First-principles data

DFT-HSE06 predicts that a neutral Xe interstitial in Sc2AgSi2 (P4/mbm) (30-atom cell, from the pure elements) (remark: doubtful: it includes the strain energy of another functional's geometry) has a formation enthalpy of 6.64 eV.
DFT-PBEsol predicts that the neutral point defect V_Sc (next to 3 C) in C1 Ga2 N1 Sc4 (P-3m1) (32-atom cell, chemical potentials of the pure elements) has a formation enthalpy of 5.40 eV.
DFT-PBEsol predicts that the neutral point defect V_Al in Al1 B6 N7 (C2) (56-atom cell, chemical potentials of the pure elements) has a formation enthalpy of 6.67 eV.
DFT-r2SCAN gives the neutral point defect Co_Mo in Co4 Mo1 Ta1 (C2/m) (36-atom cell, chemical potentials of the pure elements) a formation enthalpy of 0.39 eV.
TM gives a neutral Ir-on-In antisite in IrInO4 (I41md) (24-atom cell, from the pure elements) (remark: doubtful: it includes the strain energy of another functional's geometry) a formation enthalpy of 1.37 eV.
r²SCAN+D3(BJ)-ATM predicts that the neutral point defect V_Sr in Sb2 Se4 Sr1 (Fdd2) (28-atom cell, chemical potentials of the pure elements) (remark: doubtful) has a formation enthalpy of 5.48 eV.
rMS-RPBEl gives the neutral point defect Pd_Zn in Ca2 Pd3 Zn1 (R-3m) (24-atom cell, chemical potentials of the pure elements) a formation enthalpy of 0.02 eV.
BEEF-vdW predicts that the neutral point defect Pd_La (12-fold site) in La2 Pd5 Si2 (P4/mmm) (36-atom cell, chemical potentials of the pure elements) (remark: doubtful: it includes the strain energy of another functional's geometry) has a formation enthalpy of 2.28 eV.
optB86b-vdW gives the neutral point defect S_Se in S1 Sb4 Se1 Te4 (R3m) (40-atom cell, chemical potentials of the pure elements) (remark: doubtful: it includes the strain energy of another functional's geometry) a formation enthalpy of -0.01 eV.
DFT-PBEsol predicts that the neutral point defect Co_Fe (site 1 of 6) in Co1 Fe14 Ni1 (Cmmm) (32-atom cell, chemical potentials of the pure elements) has a formation enthalpy of -0.10 eV.
DFT-HSE06 predicts that the neutral point defect Ta_Rh (next to 12 Rh) in Rh7 Ta1 (Fm-3m) (32-atom supercell, Rh-rich conditions) (remark: doubtful: it includes the strain energy of another functional's geometry) has a formation enthalpy of -0.24 eV.
DFT-r2SCAN gives a neutral Si vacancy in BaCuSi2O6 (I4/mmm) (40-atom cell, from the pure elements) a formation enthalpy of 12.80 eV.
DFT-r2SCAN predicts that the neutral point defect V_Al (site 2 of 2) in Al3 Nb1 Pt12 (P4/mmm) (32-atom cell, chemical potentials of the pure elements) has a formation enthalpy of 3.36 eV.
DFT-PBEsol predicts that the neutral point defect v_Ni in F7 Na2 Ni1 V1 (Imma) (44-atom cell, chemical potentials of the pure elements) (remark: not the ground state) has a formation enthalpy of -0.63 eV.
r²SCAN+SOC gives a neutral Ti-on-Nb antisite in HfNb2Ti3C6 (C2/m) (36-atom cell, from the pure elements) (remark: doubtful: it includes the strain energy of another functional's geometry) a formation enthalpy of -0.57 eV.
N12 predicts that the neutral point defect V_Au (site 1 of 2) in Au1 Ga1 Te2 (P1) (32-atom cell, chemical potentials of the pure elements) (remark: doubtful: it includes the strain energy of another functional's geometry) has a formation enthalpy of 0.62 eV.
AM05 gives the neutral point defect V_Al in Ag5 Al1 (P4/mmm) (24-atom supercell, Ag-rich conditions) (remark: doubtful: it includes the strain energy of another functional's geometry) a formation enthalpy of 0.96 eV.
DFT-r2SCAN predicts that the neutral point defect V_I in H2 I1 Li1 Se1 (Pmma) (40-atom cell, chemical potentials of the pure elements) has a formation enthalpy of 2.86 eV.
DFT (LDA) gives the neutral point defect V_Cu (9-fold site) in Cu2 Y1 Zn1 (Pnma) (32-atom cell, chemical potentials of the pure elements) (remark: doubtful: it includes the strain energy of another functional's geometry) a formation enthalpy of 0.93 eV.
DFT-PBEsol predicts that the neutral point defect Nb_Ga in Ga2 Mo1 Nb2 (P4/mbm) (30-atom cell, chemical potentials of the pure elements) has a formation enthalpy of 3.34 eV.
r²SCAN+rVV10 predicts that the neutral point defect C_i in Al4 Co5 Mn1 (P4/mmm) (40-atom cell, chemical potentials of the pure elements) (remark: doubtful: it includes the strain energy of another functional's geometry) has a formation enthalpy of 1.68 eV.
MS2 gives the neutral point defect Se_Te (site 2 of 3) in Ga4 Se3 Te3 (Cm) (30-atom cell, chemical potentials of the pure elements) (remark: doubtful: it includes the strain energy of another functional's geometry) a formation enthalpy of -0.43 eV.
DFT-PBEsol gives the neutral point defect V_O (site 2 of 6) in La3 Lu1 O6 (Pm) (30-atom cell, chemical potentials of the pure elements) a formation enthalpy of 6.71 eV.
AM05 predicts that the neutral point defect Pt_Hf in Al3 Hf3 Ni1 Pt2 (P31m) (27-atom cell, chemical potentials of the pure elements) (remark: doubtful: it includes the strain energy of another functional's geometry) has a formation enthalpy of 1.20 eV.
r²SCAN+D3(BJ) predicts that the neutral point defect Se_Pt (site 1 of 4) in Pt4 S3 Se7 Ti1 (P3m1) (45-atom cell, chemical potentials of the pure elements) has a formation enthalpy of 1.90 eV.
DFT-HSE06 gives the neutral point defect V_W (site 1 of 3) in Mo6 Ta1 W5 (Immm) (24-atom cell, chemical potentials of the pure elements) (remark: doubtful: it includes the strain energy of another functional's geometry) a formation enthalpy of 4.70 eV.
DFT-PBEsol gives the neutral point defect Pd_Ag in Ag2 F6 Pd1 (P-31m) (27-atom cell, chemical potentials of the pure elements) a formation enthalpy of 1.12 eV.
DFT-HSE06 gives a neutral Se-on-S antisite (next to 1 Mg and 3 Zn) in MgZn3S2Se2 (R3m) (32-atom cell, from the pure elements) (remark: doubtful: it includes the strain energy of another functional's geometry) a formation enthalpy of 0.16 eV.
DFT-r2SCAN predicts that a neutral Hg-on-Zn antisite (next to 2 S and 2 Se) in HgZn3SSe3 (P1) (32-atom cell, from the pure elements) has a formation enthalpy of 1.41 eV.
rMS-RPBEl predicts that a neutral Ge-on-Ti antisite in Ti2CGe (R-3m) (28-atom cell, from the pure elements) (remark: doubtful: it includes the strain energy of another functional's geometry) has a formation enthalpy of 3.69 eV.
BEEF-vdW gives the neutral point defect Ag_Cu in Ag1 As1 Cu1 O4 (I-4) (28-atom cell, chemical potentials of the pure elements) (remark: doubtful) a formation enthalpy of 1.02 eV.
SevenNet-l3i5 (machine-learned potential) gives the neutral point defect O_i in Cd2 O8 Si2 Sn1 (C2/m) (26-atom cell, chemical potentials of the pure elements) a formation enthalpy of 1.30 eV.